Simulation summary

When the Zr-Mo compound Zr5Mo2 (I4/mmm) (using the Nb5Mo2 cell parameters) is calculated with HSE06, the density of states within about 0.2 eV of the Fermi level is 1.093 states/eV per atom. When NiCu4Al2 (R-3m) (+2.4% uniaxial strain along [11-20]) is calculated with HSE06, the density of states within about 0.2 eV of the Fermi level is 0.257 states/eV per atom. We ran PBEsol on the Hf-Mo-W-Pb compound Hf4MoWPb2 (P4/mmm) (+3% biaxial strain parallel to (100), zero out-of-plane strain) and found that its density of states within about 0.2 eV of the Fermi level is 0.563 states/eV per atom and its mean in-plane stress, positive in tension is 6.818 GPa. We ran SOGGA on the Lu-Mg-La compound LuMg2La (Fm-3m) and found that its density of states within about 0.2 eV of the Fermi level is 1.022 states/eV per atom and its mean Fermi velocity is 3.236 10⁵ m/s. When CsCl-type CoSi (Pm-3m) is calculated with rSCAN (remark: doubtful: the average over energy may be far from the value at the Fermi level itself, and can even change the other way), the density of states within about 0.2 eV of the Fermi level is 0.527 states/eV per atom. We ran TM on the Mg-Cu compound MgCu3 (Pmmn) and found that its density of states within about 0.2 eV of the Fermi level is 0.293 states/eV per atom. When the Ba-Mg-Cu compound BaMgCu (P4/nmm) ((001) biaxial strain, ε = -1%) is calculated with OFR2, the density of states within about 0.2 eV of the Fermi level is 0.763 states/eV per atom. When rhombohedral DyOF is calculated with LDA, the density of states within about 0.2 eV of the Fermi level is 3.768 states/eV per atom, the spin polarisation near the Fermi level is -100 % and the largest spin moment on one atom is 4.883 μB. When the Re-Ru compound Re3Ru (Imm2) (ε_[001] = -3.6%, uniaxial) is calculated with PBEsol, the density of states within about 0.2 eV of the Fermi level is 0.748 states/eV per atom, the mean Fermi velocity is 4.973 10⁵ m/s, the energy relative to the unstrained cell is 32.72 meV/atom and the uniaxial stress, positive in tension is -20.45 GPa. We ran optB86b-vdW on the magnesium gold phosphide MgAu5P (P4/mmm) and found that its density of states within about 0.2 eV of the Fermi level is 0.338 states/eV per atom. We ran HSE06 on the Cs-Zn-Bi compound CsZn4Bi3 (P4/mmm) (remark: doubtful) and found that its density of states within about 0.2 eV of the Fermi level is 0.106 states/eV per atom. We ran HSE06 on La4PSe3 (I4/mmm) (+2.25% biaxial strain parallel to (001), zero out-of-plane strain) and found that its density of states within about 0.2 eV of the Fermi level is 0.406 states/eV per atom. When Ag3GaTe4 (I-42m) is calculated with r2SCAN+D3(BJ)-ATM, the density of states within about 0.2 eV of the Fermi level is 0.639 states/eV per atom. We ran v2-sregTM on the Ag-Co-Al compound Ag3Co3Al (R3m) (spin-polarized, FM) and found that its density of states within about 0.2 eV of the Fermi level is 0.560 states/eV per atom, its spin polarisation near the Fermi level is -30.95 % and its largest spin moment on one atom is 1.888 μB. We ran TM on the Fe-Co compound Fe5Co2 (C2/m) and found that its density of states within about 0.2 eV of the Fermi level is 0.514 states/eV per atom, its spin polarisation near the Fermi level is -15.14 % and its largest spin moment on one atom is 2.573 μB. When HfCo2Al5 (I4/mmm) is calculated with vdW-DF2, the density of states within about 0.2 eV of the Fermi level is 0.462 states/eV per atom. When the silver tin arsenide AgSnAs (C2) (using the AuSnAs cell parameters) is calculated with r²SCAN, the density of states within about 0.2 eV of the Fermi level is 0.121 states/eV per atom. We ran PBEsol on the Sc-Pd-Au compound Sc2Pd3Au4 (C2/m) and found that its density of states within about 0.2 eV of the Fermi level is 0.496 states/eV per atom. We ran PBEsol on Ba2InSbP (P21/m) (at 1 GPa) and found that its density of states within about 0.2 eV of the Fermi level is 0.484 states/eV per atom. We ran HSE06 on AuCuZn2 (Pmmn) (-2.4% biaxial strain in the (001) plane) and found that its density of states within about 0.2 eV of the Fermi level is 0.219 states/eV per atom. We ran MS2 on the copper silver phosphide Cu5AgP (P4/mmm) ([110], [001] shear strain component = +6.75%) and found that its density of states within about 0.2 eV of the Fermi level is 0.346 states/eV per atom, its energy relative to the unstrained cell is 8.105 meV/atom and its shear stress is 3.114 GPa. We ran LDA on the Pd-Co-Sn compound Pd2CoSn4 (C2/m) ((001) biaxial strain, ε = +3%) and found that its density of states within about 0.2 eV of the Fermi level is 0.496 states/eV per atom. We ran r2SCAN+rVV10 on the tin telluride SnTe3 (P21/m) (using the FeTe3 cell parameters) and found that its density of states within about 0.2 eV of the Fermi level is 0.454 states/eV per atom. When the La-Co-Zn compound LaCoZn3 (Pm-3m) (15 GPa) is calculated with PBEsol, the density of states within about 0.2 eV of the Fermi level is 0.769 states/eV per atom and the largest spin moment on one atom is 0.000 μB. We ran PBEsol on the Rh-Cu compound RhCu5 (C2/m) and found that its density of states within about 0.2 eV of the Fermi level is 0.515 states/eV per atom. When the Fe-Pt-Ag-Cu compound FePtAgCu (I-4m2) is calculated with PBEsol, the density of states within about 0.2 eV of the Fermi level is 0.818 states/eV per atom, the mean Fermi velocity is 2.629 10⁵ m/s, the spin polarisation near the Fermi level is -69.21 %, the largest spin moment on one atom is 3.017 μB, the magnetocrystalline anisotropy per volume (positive for an easy axis) is -0.763 MJ/m³ and the orbital moment of the most magnetic element is 0.067 μB. When the Ti-Nb-Co compound Ti2NbCo3 (Amm2) is calculated with BEEF-vdW, the density of states within about 0.2 eV of the Fermi level is 1.256 states/eV per atom, the spin polarisation near the Fermi level is -32.49 % and the largest spin moment on one atom is 1.201 μB. When the Mg-Sr compound MgSr (Pm-3m) is calculated with HSE06, the density of states within about 0.2 eV of the Fermi level is 0.719 states/eV per atom, the mean Fermi velocity is 6.154 10⁵ m/s, the shear modulus (Hill average) is 11.31 GPa, the Young's modulus (Hill average) is 28.45 GPa, the elastic constant C11 is 26.43 GPa and the elastic constant C12 is 16.14 GPa. We ran rMS-RPBEl on the strontium molybdenum selenide SrMoSe3 (Pm-3m) and found that its density of states within about 0.2 eV of the Fermi level is 0.695 states/eV per atom. When the Ag-Al compound Ag4Al3 (I4mm) (+2.4% biaxial strain parallel to (001), zero out-of-plane strain) is calculated with r²SCAN (remark: doubtful), the density of states within about 0.2 eV of the Fermi level is 0.394 states/eV per atom. When the Y-Mg-Al compound YMgAl4 (F-43m) (using the CaMgAl4 cell parameters) is calculated with LDA, the density of states within about 0.2 eV of the Fermi level is 0.716 states/eV per atom. When Ta5C3P2 (R-3m) (-3% uniaxial strain along [0001]) is calculated with HSE06, the density of states within about 0.2 eV of the Fermi level is 0.227 states/eV per atom.